Crystal & Space group & System & Theory & Total magnetic moment per atom [μ_B/atom] \\
\hline
tetragonal Bi$_{4}$MoFeCa$_{2}$ & P$\bar{4}$m2 & at 6 GPa & r2SCAN & 0.39 \\